We ran PBEsol on Ag2PdNiO4 in P2/m (under biaxial strain of -1% in the (001) plane) and found that its energy relative to the unstrained cell is 1.352 meV/atom and its mean in-plane stress, positive in tension is -1.767 GPa.